Simulation summary

Crystal	Symmetry	Case	Functional	Remark	Result
pristine copper (111) substrate	-	Cl atom (in BCl2; bonded to B, and to Cu of the surface) of the adsorbed product of the step BCl3 → BCl2* + Cl*, at a coverage of 1.14/nm²	PBEsol ΔSCF on r2SCAN+rVV10 geometries	not checked against measurements; the product may have lower forms	ΔBE(Cl 2p3/2) vs. Cl bonded to B in BCl3(g) (adsorbate-free surface work function Φ added) -2.84 eV
amorphous Ga2O3	-	O atom (bonded to 3 Ga at 1.83 to 2.10 Å), quenched structure 5, no defects	r2SCAN with semicore states	such values missed their lab check; a learned potential made the glass	¹⁷O QCC (C_Q) 2.69 MHz
C	Fd-3m, cubic	complex formed by a native carbon interstitial and a substitutional tin atom, charge +1, Cs symmetry, local vibrational mode: the 4th highest of 4 found about its light atoms, mostly of atoms other than the defect's C	r2SCAN meta-GGA	the defect has a further local mode, which wasn't calculated	fractional contribution to the mode kinetic energy from one C neighbor 1.34 Å from the defect's C 0.24; fractional contribution to the mode kinetic energy from one C neighbor 1.37 Å from the defect's C 0.19; fractional contribution to the mode kinetic energy from one C neighbor 1.31 Å from the defect's C 0.09; kinetic energy fraction of the mode localized on a C atom near the defect 0.06; kinetic energy distribution (KED) fraction for the C atom in the defect 0.02
a-Ta48C12N40	-	amorphized by a melt-quench cycle	DFT (PBEsol)	some light atoms bonded to each other; a learned potential made the glass	electronic density of states at the Fermi energy 0.32 states/(eV atom)
Ti2AlN	P6_3/mmc, hexagonal	vanadium diffusing interstitially	RPBE on r2SCAN geometries	not checked against measurements	migration energy in the (001) plane 0.37 eV; upper bound on the barrier to 3D long-range migration, Em 5.19 eV; solution energy at the highest saddle point, relative to bulk V 3.47 eV
fluorine interstitial (F_i) in low-density amorphous InGaZnO4, density 5.24 g/cc	-	mean over 3 sites with 2 In + 1 Ga around the defect's anion	HSE06 hybrid DFT	a learned potential made the glass; not checked against measurements; a lower hop is often missed; one hop doesn't show how mobile it is	minimum Ea for a single F hop (q = -1) 0.58 eV
amorphous phase of In-Ga-Zn-O with 3:1:1 cation stoichiometry	-	Ga atom (with a share of the trapped electrons; neighbours O at 1.87, 1.87 and 1.93 Å; nearest metal In at 2.65 Å; 3.41 Å from the defect) at interstitial H (charge -1; as a hydroxyl; nearest metals Ga at 2.4 Å, In at 2.5 Å, In at 2.6 Å, Ga at 2.9 Å and In at 3.1 Å)	r2SCAN meta-GGA	not checked against measurements; a learned potential made the glass; it may ionize in a larger cell; metals trap two of the electrons, and in HSE06 such forms are almost never as stable as charge +1; includes a lasting rearrangement of the glass; without the cell's charged background, about 0.2 eV higher per unit of positive charge; with the core hole its sign may differ	Ga 1s binding energy shift without final-state effects, relative to the Ga average in the defect-free film -0.03 eV; initial-state Ga 1s core-level binding energy shift relative to the same atom in the defect-free structure 0.23 eV
bare WO3(001) in the monoclinic phase	-	reaction NH3 → NH2* + H* (dissociative adsorption), A = 1.08 nm² per surface cell	transition-state theory on r2SCAN+rVV10	this method missed its lab check on barriers; the saddle may be that of another motion	base-10 logarithm of the per-site rate (s⁻¹, per free site) of barrier crossing from the gas at 1 Torr and 400 °C -1.3; log10 of the rate constant in s⁻¹ from the adsorbed state at 100 °C -12.6; log10 of the rate constant in s⁻¹ from the adsorbed state at 200 °C -7.1; log10 of the rate constant in s⁻¹ from the adsorbed state at 300 °C -3.6; log10 of the rate constant in s⁻¹ from the adsorbed state at 400 °C -1.1
interstitial hydrogen near the interface between HfO2 and Si(001)	-	0.8 Å into the amorphous HfO2 from interface 2, the lower (001) face of Si against HfO2, bonded to 1 O at charge +1, bonded to 2 Hf at charge -1	r2SCAN meta-GGA	one site in one model; its rebonding leaves an atom further out short of a bond; its depth differs with its charge; the same calculation in HSE06 missed its lab check	effective correlation energy U_eff at charge state 0 -2.12 eV
Ir(100) surface reaction Ir(cyclo[CH2CHCHCHCHCH])(EtCp)* → Ir(EtCp)* + cyclo[CH2CHCHCHCHCH]*	-	-	rev-vdW-DF2	this method missed its lab check; an adsorbate's ring lies on the surface, and has nearly left its metal	energy barrier for the surface reaction from the adsorbed initial state 0.81 eV
amorphous Ga-Zn oxide (Ga:Zn = 1:5)	-	O atom (bonded to 4 Zn; 3.42 Å from the defect) at interstitial H (charge +1; as a hydroxyl; nearest metals Zn at 2.3 Å, Zn at 2.3 Å, Zn at 2.4 Å, Zn at 2.6 Å and Zn at 2.9 Å)	HSE06 on r2SCAN geometries	such values missed their lab check; a learned potential made the glass	¹⁷O QCC (C_Q) 1.93 MHz
wurtzite AlN	P63mc	Be on Al's site next to Mg on Al's site, charge -1, spin 1/2, about Cs symmetry, nucleus: N with 1 Be at 1.83 Å, 2 Al at 1.90 Å and 1 Mg at 2.20 Å, with the most spin	r2SCAN on HSE06 geometries	in a test radical the isotropic part was over 25% off the all-electron value	¹⁴N isotropic hyperfine coupling constant 37.0 MHz; dipolar hyperfine coupling T of ¹⁴N (A∥ = A_iso + 2T) 29.6 MHz
otherwise clean 2×2 adatom reconstruction of Ge(111)	-	reaction H* + H* → H2(g) (recombinative desorption) at an adatom and the nearest rest atom (Ge-H and Sn-H), A = 1.66 nm² per surface cell	HSE06-D3(BJ)//r2SCAN+rVV10	not checked against measurements	E_rxn to fully separated products 0.25 eV; reaction energy, final state = products on the surface before desorption 0.20 eV; energy needed to release the adsorbed product into the gas phase 0.05 eV
bare Mo(110)	-	Cl atom (bonded to W) of intact adsorbed WCl5, coverage 0.89 per nm²	PBEsol ΔSCF on r2SCAN+rVV10 geometries	not checked against measurements; at best metastable, as a reacted form is lower; a charge-transfer final state, so the main line may lie higher	ΔBE(Cl 2p3/2) vs. Cl bonded to H in HCl(g) (adsorbate-free surface work function Φ added) -5.24 eV
adsorbate-free β-Si3N4(0001)	-	etch step PF3(g) → F (on 1 Si) + PF2 (on 1 N and 1 Si) (PF3 breaking its P-F bond), simulation cell of 1.50 nm²	r2SCAN+rVV10	not checked against measurements; the adsorbed state is a chemically bound adduct; the path starts from an adduct; the surface is metastable, as it has a lower form	adsorption energy ΔE_ads of the unreacted species (more negative = more strongly bound) -1.74 eV
rutile GeO2	P42/mnm	Ru on Ge's site	r2SCAN with HSE06 band edges	less sure for a partly filled d or f shell; the host's gap may be too narrow	charge-state transition level (2+/1+) referenced to the VBM 0.40 eV; charge-state transition level (2+/1+) under the CBM 3.36 eV; charge-state transition level (1+/0) referenced to the VBM 1.28 eV; donor ionization energy (1+/0) 2.47 eV; acceptor ionization energy (0/1−) 3.24 eV; charge-state transition level (0/1−) under the CBM 0.52 eV
amorphous In-Ga-Zn oxide (In:Ga:Zn = 3:2:1)	-	Ga atom (bonded to 4 O; 2.60 Å from the defect) at an O vacancy (charge 0; the missing O was bonded to 1 In, 1 Ga and 1 Zn; nearest metals Zn at 2.1 Å, In at 2.3 Å, Ga at 2.5 Å, Ga at 2.6 Å and Zn at 3.2 Å)	r2SCAN meta-GGA	such values missed their lab check; a learned potential made the glass	⁷¹Ga QCC (C_Q) -24.8 MHz; asymmetry parameter of the nuclear quadrupole interaction 0.48
diamond cubic Si	-	complex formed by a substitutional gallium atom and a substitutional gold atom, charge -1, spin 1/2, about Cs symmetry, nucleus: Ga with 3 Si at 2.39 Å and 1 Au at 2.65 Å, part of the defect, 3.89 Å from the atom with the most spin	PBEsol on HSE06 geometries	the isotropic part lacks core polarization	⁶⁹Ga isotropic hyperfine coupling -14.5 MHz; dipolar hyperfine coupling T(⁶⁹Ga) (A∥ = A_iso + 2T) -3.09 MHz
gaseous Ru(O2CH)2	-	name: bis(formato)ruthenium	binary-encounter-Bethe (BEB) theory on G0W0 levels//ωB97X-D3(BJ)	not checked against measurements	total ionization cross section at an incident electron energy of 70 eV 15.8 Å²; total ionization cross section at an incident electron energy of 100 eV 16.1 Å²; total ionization cross section at an incident electron energy of 200 eV 13.7 Å²; total ionization cross section at an incident electron energy of 500 eV 8.50 Å²; total ionization cross section at an incident electron energy of 1000 eV 5.28 Å²
heavily doped BAs (F-43m) with 1.56% substitution of B by Zn ([Zn] = 5.7×10²⁰ cm⁻³)	-	neutral dopants on a regular lattice, r2SCAN cell of the dopant-free crystal, SOC off	TASK on r2SCAN geometries	not checked against measurements	E_VBM − EF 0.264 eV; Fermi level position below the conduction band minimum 1.717 eV
orthorhombic (Pca2_1) HfO2(111) ferroelectric capacitor with Ru(0001) electrodes at zero bias	-	6 cation planes thick, hcp Ru strained to fit the film, abrupt single-domain model, polarization counted from cubic fluorite, with 1/2 O added and 1/2 H added for each outermost cation at its top interface, polarized away from the top interface	PBEsol with a finer k-mesh on r2SCAN+rVV10 geometries	the same calculation in HSE06 missed its lab check	electron barrier height for polarization directed away from the interface 2.20 eV; Φn (P pointing toward the interface) 2.03 eV; φBp at the interface where P points from the electrode into the film 2.15 eV; hole barrier height for polarization directed toward the interface 2.32 eV
diamond-cubic Ge	Fd-3m, cubic	complex formed by a substitutional nitrogen atom and a substitutional carbon atom, at the measured lattice, charge -1, C3v symmetry, local vibrational mode: the 3rd highest of 3, shared by the defect's N and C	r2SCAN meta-GGA	a nearby empty level may soften the modes too much; the cell may be too small	ν_harm 310 cm⁻¹; harmonic vibrational frequency (64-site supercell, single k-point) 314 cm⁻¹; harmonic frequency with ¹³C substituted for ¹²C at the defect C atom 306 cm⁻¹; harmonic vibrational frequency with the defect's ¹⁴N replaced by ¹⁵N 309 cm⁻¹
amorphous HfO2 film on a monolayer of WSe2	-	Se atom (bonded to 3 W at 2.49 to 2.50 Å; 3.5 Å from the defect's centre; 1.4 Å into the monolayer WSe2 from the other interface) at a Se vacancy (charge 0; 1.6 Å into the monolayer WSe2 from the interface) in a stack	HSE06 on HSE06+D3(BJ) geometries	one small model of the interface	ground-state IAO charge of Se -0.12 e
gaseous VCl3(NHtBu)	-	name: (tert-butylamido)trichlorovanadium	r2SCAN-D4//ωB97X-D3(BJ)	not checked against measurements; the double hybrid and the other functionals disagree; the ion is at best metastable	ionization energy (adiabatic) 7.90 eV
monoclinic HfO2	P21/c	Y on Hf's site next to Y on Hf's site, charge -1, spin 1/2, about C1 symmetry, nucleus: Hf with 7 O at 2.05 to 2.21 Å, 2.09 Å from the atom with the most spin	r2SCAN on HSE06 geometries	a lower, rearranged state exists	spin density integrated over the atom's Voronoi cell -0.017 electrons
pristine Ru(0001) slab	-	gain peak (mostly the C-H stretch of CH3 bonded to Al and Ru) in the infrared difference spectrum (after less before, reacting groups only, field normal to the surface, 20 cm-1 line width) of the step AlMe3 → AlMe2* + Me*, in-plane cell area of 1.0 nm²	r2SCAN+rVV10	not checked against measurements; the product may have lower forms	IR intensity gain per cell, expressed as a single line of equal peak height 8.9 km/mol
wurtzite GaN	-	magnesium substituting for gallium, q = -1	r2SCAN + T-matrix	not checked against measurements; the defect's scattering is probably a little low; a charged defect's resonance can depend on the cell's size	lowest resonant phonon-scattering frequency, sharp or broad, from the scattering phase shifts 7.5 THz
Pd in place of one Mo atom 1.2 Å below the Si-terminated hexagonal MoSi2(10-11) surface	-	-	r2SCAN+rVV10 on rescaled rev-vdW-DF2 geometries	the same calculation in rev-vdW-DF2 missed its lab check on pure metals	substitutional energy of Pd at the Mo site (μ_Pd and μ_Mo from the pure solids) 0.61 eV; E_segr from a like site at 4.6 Å depth to this site (negative if exothermic) -0.93 eV
α-cristobalite SiO2(101) surface with 4.9 F atoms per nm²	-	C atom (bonded to 3 H and C; C-C 1.52 Å) of intact adsorbed Hf(NEtMe)4, at a coverage of 0.61/nm²	PBEsol ΔSCF on r2SCAN+rVV10 geometries	not checked against measurements	C 1s CLS (ref.: C bonded to 3 H and 1 C in gaseous Hf(NMeEt)4) 0.86 eV
the reaction Al(CH3)Cl* → Al(CH3)* + Cl* on Ni(111)	-	-	RPBE//rev-vdW-DF2	this method puts whole depositions too far uphill	reaction energy with each species adsorbed separately -0.08 eV
a-InZnO (In:Zn = 1:3)	-	Zn atom (bonded to 4 O; 3.76 Å from the defect) at interstitial H (charge -1; as H on metal; nearest metals Zn at 1.6 Å, Zn at 1.7 Å, Zn at 2.7 Å, In at 2.9 Å and Zn at 3.2 Å)	LAK on r2SCAN geometries	such values missed their lab check; a learned potential made the glass; usually not the lowest form at this charge; includes a lasting rearrangement of the glass	C_Q (e²qQ/h) of ⁶⁷Zn 7.5 MHz
zinc-blende InP	F-43m, cubic	antisite phosphorus on the indium sublattice, spin-polarized, total moment 0 μB at charge state +2 and 1 μB at charge state +1	HISS	-	generalized coordinate change ΔQ, charge states +2/+1 4.26 amu^½ Å; largest atom displacement on changing charge state, +2/+1 0.37 Å